DFT results

compound	system	theory	remark	result
methyl-terminated amorphous SiO2 with residual OH (2.8 Si-CH3 and 1.4 OH per nm²), a model of SiOCH	reaction O-H* + SiH3(nBu) → O-SiH2(nBu)* + H2 (SiH3(nBu) = butylsilane), 1.45 nm² slab cell, gas phase at 10 Pa	transition-state theory on ωB97M-V//r2SCAN+rVV10	r2SCAN+rVV10 missed its lab check on sticking probabilities; one patch of a glass that a learned potential made; the slab may have a lower form	log10 of the net turnover frequency in s⁻¹ at 150 °C, neglecting competing reactions -13.6; log10 of the net turnover frequency in s⁻¹ at 250 °C, neglecting competing reactions -11.3; log10 of the net turnover frequency in s⁻¹ at 350 °C, neglecting competing reactions -9.8; log10 of the net turnover frequency in s⁻¹ at 450 °C, neglecting competing reactions -8.6
non-crystalline Al2O3 with 7.2 surface OH groups per square nanometer	reaction [C2H2N3]* + Mo(CO)6 → [C2H2N3]Mo(CO)5* + CO at a full inhibitor layer of 1,2,4-triazole (bound by triazole + OH* → C2H2N3* + H2O; 2.7 per nm²), less one molecule per cell,, A = 1.11 nm² per cell	ωB97M-V//r2SCAN+rVV10	not checked against measurements; one patch of a glass that a learned potential made; the separated products may be too high; the slab has a lower form	ΔE_rxn (separated reactants → separated products) 0.06 eV